Q: What does B2GP-PLYP-D3(BJ)//ωB97X-D3(BJ) give for the gas-phase electron-impact dissociative ionization WBr₅ + e⁻ → Br⁺ + WBr₄ + 2e⁻ (remark: not checked against measurements)?
A: The thermochemical reaction threshold ΔE(0 K) is 13.95 eV.

Q: What does PBE0-D3(BJ)//ωB97X-D3(BJ) give for the gas-phase dissociative ionization e⁻ + SnH3Ph → SnH3 + Ph⁺ + 2 e⁻ (remark: not checked against measurements)?
A: The thermochemical reaction threshold ΔE(0 K) is 11.44 eV.